Formula	System	Theory	Remark	Bader effective charge of tungsten in the ground state [e]	q_Bader(W) with the core hole (hole charge included) [e]	Initial-state W 4f7/2 CLS range over like atoms (max − min) [eV]
clean W(110)	surface W atom (bonded to H and 10 W, and to Si of the adsorbate; level with the adsorbate-free surface's top heavy atom; one of 3 alike) beside the adsorbed product of the step SiH4 → SiH3* + H*, adsorbate coverage of 0.88 per nm²	r2SCAN on r2SCAN+rVV10 geometries	the product may have lower forms	0.13	-0.51	0.07